When the recoil ejection of HfF3 from the surface of a-HfO2, initially bare, after adding HF at 15.1 nm⁻² (14.88 eV recoil of HfF3 as a whole along the outward surface normal, 3 Hf-F bonds to the surface, Hf 1.54 Å below the highest atom, 1.19 nm² cell, 0 K, single trajectory, departing fragment = kicked atoms plus any ligands still attached, minus any atoms that broke away) is calculated with r2SCAN molecular dynamics (remark: may be off, as the trajectory didn't conserve energy well; a learned potential made the glass), the rise of the departing fragment at 131.8 fs is 3.53 Å, the rise of the departing fragment at 154.3 fs is 4.02 Å, the rise of the departing fragment at 178.3 fs is 4.52 Å and the rise of the departing fragment at 200.8 fs is 5.00 Å.